Simulation summary

Calculations on the (11-20) facet of InAuZr (P6_3/mmc, no. 194) (film thickness 4.8 Å) with DFT-HSE06 yield an electronic DOS in a window of about ±0.2 eV centered on the Fermi energy of 0.834 states/eV per atom.
With BEEF-vdW, we obtain for the (010) facet of Ag2Ca3Ge4 (C2/m, no. 12) (film thickness 8.7 Å) an electronic DOS in a window of about ±0.2 eV centered on the Fermi energy of 0.498 states/eV per atom.
With DFT-PBEsol, we obtain for the (10-10) facet of Nb2YB6 (P6/mmm, no. 191) (film thickness 14.1 Å) an electronic DOS in a window of about ±0.2 eV centered on the Fermi energy of 0.243 states/eV per atom.
With DFT-HSE06, we obtain for the (100) facet of BiInAg (Immm, no. 71) (film thickness 6.2 Å) (remark: doubtful) an electronic DOS in a window of about ±0.2 eV centered on the Fermi energy of 0.272 states/eV per atom.
Calculations on the (100) facet of Au4LaBa (I-4m2, no. 119) (film thickness 8.4 Å) with DFT-r2SCAN yield an electronic DOS in a window of about ±0.2 eV centered on the Fermi energy of 0.489 states/eV per atom.
With HISS, we obtain for a (100) film of Zr2Ge (approximately 10 Å thick, with Hf on the outermost Zr sites) an electronic DOS in a window of about ±0.2 eV centered on the Fermi energy of 0.754 states/eV per atom.
With DFT-PBEsol, we obtain for the (010) facet of Cu2Ag7 (P-1, no. 2) (film thickness 9.6 Å) (remark: doubtful) an electronic DOS in a window of about ±0.2 eV centered on the Fermi energy of 0.348 states/eV per atom.
Calculations on La2Pd6P (R-3m) with r²SCAN+SOC yield an electronic DOS in a window of about ±0.2 eV centered on the Fermi energy of 0.519 states/eV per atom.
With DFT (LDA), we obtain for Pt3S2Se2Te2 (Cm) an electronic DOS in a window of about ±0.2 eV centered on the Fermi energy of 0.304 states/eV per atom.
Calculations on the (001) facet of NiSrGe2 (Cmcm, no. 63) (film thickness 4.2 Å) with N12 yield an electronic DOS in a window of about ±0.2 eV centered on the Fermi energy of 0.762 states/eV per atom.
Calculations on the (10-10) surface of Ti3Co2Cu3 (P-62m) (5.6 Å film) with DFT-r2SCAN yield an electronic DOS in a window of about ±0.2 eV centered on the Fermi energy of 1.056 states/eV per atom.
Calculations on the (001) facet of NbTaN (P2_1/m, no. 11) (film thickness 10.8 Å) with DFT-PBEsol yield an electronic DOS in a window of about ±0.2 eV centered on the Fermi energy of 0.722 states/eV per atom.
Calculations on a (0001) film of In3Au2 (approximately 13 Å thick) with DFT-r2SCAN yield an electronic DOS in a window of about ±0.2 eV centered on the Fermi energy of 0.355 states/eV per atom.
With DFT-HSE06, we obtain for the (110) facet of AgYCa2 (P4mm, no. 99) (film thickness 10.3 Å) an electronic DOS in a window of about ±0.2 eV centered on the Fermi energy of 0.863 states/eV per atom.
With r²SCAN+SOC, we obtain for the (110) facet of ordered Hf0.6Zr0.4C (I4/mmm, no. 139) (film thickness 6.9 Å) an electronic DOS in a window of about ±0.2 eV centered on the Fermi energy of 0.147 states/eV per atom.
Calculations on GaInYLa (F-43m, no. 216) with optB88-vdW yield an electronic DOS in a window of about ±0.2 eV centered on the Fermi energy of 0.534 states/eV per atom and an average Fermi velocity of 4.094 10⁵ m/s.
Calculations on IrCrTi2 (Fm-3m, no. 225) with mBEEF yield an electronic DOS in a window of about ±0.2 eV centered on the Fermi energy of 0.677 states/eV per atom, an average Fermi velocity of 3.639 10⁵ m/s, a spin polarisation in the vicinity of the Fermi level of -76.05 % and a maximum spin magnetic moment on a single atom of 1.681 μ_B.
Calculations on the (001) facet of RuNb4 (C2/m, no. 12) (film thickness 8.5 Å) with HSE03+SOC yield an electronic DOS in a window of about ±0.2 eV centered on the Fermi energy of 0.788 states/eV per atom.
Calculations on the (010) surface of AuCu4 (Immm) (7.1 Å film) with DFT-PBEsol yield an electronic DOS in a window of about ±0.2 eV centered on the Fermi energy of 0.317 states/eV per atom.
Calculations on the (11-20) facet of CuPtNb (P-6m2, no. 187) (film thickness 8.6 Å) with DFT (LDA) yield an electronic DOS in a window of about ±0.2 eV centered on the Fermi energy of 0.900 states/eV per atom.
With r²SCAN+rVV10, we obtain for the (110) facet of MoTiN (I4_1md, no. 109) (film thickness 5.9 Å) an electronic DOS in a window of about ±0.2 eV centered on the Fermi energy of 0.878 states/eV per atom.
With HISS, we obtain for the (10-11) facet of InCo (P6/mmm, no. 191) (film thickness 10.4 Å) an electronic DOS in a window of about ±0.2 eV centered on the Fermi energy of 0.235 states/eV per atom, a spin polarisation in the vicinity of the Fermi level of 9.13 % and a maximum spin magnetic moment on a single atom of 1.902 μ_B.
With DFT-r2SCAN, we obtain for the (101) facet of Cu2La2Mg (P4/mbm, no. 127) (film thickness 3.5 Å) an electronic DOS in a window of about ±0.2 eV centered on the Fermi energy of 1.354 states/eV per atom.
Calculations on Ir4Sc5Mg (P4/mmm, no. 123) with DFT-PBEsol yield an electronic DOS in a window of about ±0.2 eV centered on the Fermi energy of 0.356 states/eV per atom.